A neutral antimony monovacancy in half-Heusler yttrium platinum antimonide (calculated in a cell of 24 atoms) was studied in DFT (PBE), where its theoretical electronic gap between occupied and empty levels equals 0.000 eV.
A neutral silicon monovacancy (next to 1 Ge and 3 Si) in Ge$_{5}$Si$_{7}$ in #146 (calculated in a cell of 24 atoms) was studied in DFT (PBEsol) (remark: doubtful: the moment doesn't fit the electron count, so bands are partly filled on this k-mesh), where its theoretical electronic gap between occupied and empty levels equals 0.000 eV.
R8 Si in R-3 was studied in revPBE, where its theoretical electronic gap between occupied and empty levels equals 0.000 eV.
Fe substituting for Mo (next to 6 Te) in Mo2SSeTe2 in P3m1 (1 in 8) was studied in LAK, where its theoretical electronic gap between occupied and empty levels equals 0.000 eV.
Within WC, a germanium-for-gallium substitution (site 3 of 5) in AlGa$_{5}$P$_{3}$Sb$_{3}$ in #156 (20% Ge substitution) is found to have a theoretical electronic gap between occupied and empty levels of 0.000 eV.
A neutral interstitial hydrogen atom in zinc blende SiGe in #216 (calculated in a cell of 54 atoms) was studied in PW91 (remark: doubtful: the moment doesn't fit the electron count, so bands are partly filled on this k-mesh), where its theoretical electronic gap between occupied and empty levels equals 0.000 eV.
Within DFT (PBEsol), a lead-for-lithium substitution in LiNaSb$_{2}$Se$_{4}$ in #8 (1 out of 4) is found to have a theoretical electronic gap between occupied and empty levels of 0.000 eV.
Within PBE+D3(BJ), a chlorine-for-selenium substitution in W$_{2}$S$_{3}$Se in #187 (25% Cl substitution) is found to have a theoretical electronic gap between occupied and empty levels of 0.000 eV.
Within vdW-DF2, a nickel-for-manganese substitution in MnNaSb in #129 (1 out of 8) (remark: doubtful: the moment doesn't fit the electron count, so bands are partly filled on this k-mesh) is found to have a theoretical electronic gap between occupied and empty levels of 0.000 eV.
A neutral S-on-Mo antisite (next to 6 Se) in MoSeS in P-3m1 (36-atom cell) was studied in SCAN, where its theoretical electronic gap between occupied and empty levels equals 0.000 eV.
Within LAK, a selenium-for-phosphorus substitution in In$_{4}$PAs$_{2}$Sb in #156 (1 out of 4) is found to have a theoretical electronic gap between occupied and empty levels of 0.000 eV.
Within DFT (PBE), a neutral cadmium monovacancy in Hg$_{2}$CdSeTe$_{2}$ in #156 (calculated in a cell of 24 atoms) is found to have a theoretical electronic gap between occupied and empty levels of 0.000 eV.
A tin-for-antimony substitution in GaSb (gallium antimonide) in #36 (doped with 25% tin and biaxially strained by -1% in the (10$\bar{1}$0) plane) was studied in AM05, where its theoretical electronic gap between occupied and empty levels equals 0.000 eV.
In4P3As in Pm was studied in optB86b-vdW, where its theoretical electronic gap between occupied and empty levels equals 0.108 eV.
A boron-for-germanium substitution in SnGeSi$_{6}$ in #111 (1 out of 4) was studied in DFT (PBEsol), where its theoretical electronic gap between occupied and empty levels equals 0.000 eV.
Within DFT (PBEsol), an aluminum-for-silicon substitution (next to 1 Si and 3 Sn) in SnGe$_{7}$Si$_{4}$ in #156 (1 out of 12) is found to have a theoretical electronic gap between occupied and empty levels of 0.000 eV.
Within DFT (PBEsol), a neutral sulfur monovacancy (site 4 of 5) in Sn$_{2}$Hf$_{2}$S$_{7}$Se in #8 (calculated in a cell of 24 atoms) is found to have a theoretical electronic gap between occupied and empty levels of 0.000 eV.
Within r2SCAN meta-GGA, a mercury-for-gallium substitution (site 2 of 2) in Ga$_{2}$In$_{2}$As$_{3}$Sb in #160 (1 out of 8) (remark: doubtful) is found to have a theoretical electronic gap between occupied and empty levels of 0.000 eV.
A neutral Mo vacancy in β-MoSi2 in P6222 (27-atom cell) was studied in DFT (PBE), where its theoretical electronic gap between occupied and empty levels equals 0.000 eV.
A neutral nitrogen monovacancy (next to 6 In) in InScN$_{2}$ in #166 (calculated in a cell of 32 atoms) was studied in DFT (PBE), where its theoretical electronic gap between occupied and empty levels equals 0.000 eV.
A germanium-for-silicon substitution in BeZrSi in #194 (1 out of 8) was studied in DFT (PBEsol), where its theoretical electronic gap between occupied and empty levels equals 0.000 eV.
Within WC, SnPbSe$_{2}$ in #166 is found to have a theoretical electronic gap between occupied and empty levels of 0.000 eV.
As substituting for Te in CdHg3Te4 in P-43m (12.5% As) was studied in DFT (PBEsol), where its theoretical electronic gap between occupied and empty levels equals 0.000 eV.
Within DFT-LDA, Cl substituting for Se in 1T-HfSe2 in P-3m1 (1 in 18) is found to have a theoretical electronic gap between occupied and empty levels of 0.000 eV.
Within HSE06 hybrid DFT, a manganese-for-silicon substitution in Ge$_{3}$Si in #2 (1 out of 8) is found to have a theoretical electronic gap between occupied and empty levels of 0.000 eV, a total spin moment per cell of 3 μB and a max. atomic spin moment m$_{s}$ of 3.954 μB.
Within DFT-LDA, a neutral H interstitial in graphite (C) in P63/mmc (48-atom cell) is found to have a theoretical electronic gap between occupied and empty levels of 0.000 eV.
Within PBE0, neutral antimony on the gallium site (site 4 of 4) in Al$_{3}$Ga$_{4}$Sb$_{7}$ in #8 (calculated in a cell of 42 atoms) is found to have a theoretical electronic gap between occupied and empty levels of 1.292 eV.
A sulfur-for-fluorine substitution in sellaite (magnesium fluoride) (1-in-16 doping, with +1.5% equibiaxial strain parallel to (001)) was studied in PBE0@PBE, where its theoretical electronic gap between occupied and empty levels equals 3.409 eV, its total spin moment per cell equals 1 μB and its max. atomic spin moment m$_{s}$ equals 0.461 μB.
Sn substituting for Ge in GeSb2S2Te2 in R3m (1 in 4) was studied in HSEsol, where its theoretical electronic gap between occupied and empty levels equals 0.127 eV.
Within DFT (PBE), a neutral Sb vacancy in half-Heusler YPdSb in F-43m (24-atom cell) is found to have a theoretical electronic gap between occupied and empty levels of 0.000 eV.
A neutral Se interstitial in GeBiSbSe4 in R3m (28-atom cell) was studied in r2SCAN meta-GGA, where its theoretical electronic gap between occupied and empty levels equals 0.029 eV.
Within DFT (PBE), a germanium-for-gallium substitution in CuAu-ordered Ga$_{2}$PAs in #115 (25% Ge substitution) is found to have a theoretical electronic gap between occupied and empty levels of 0.000 eV.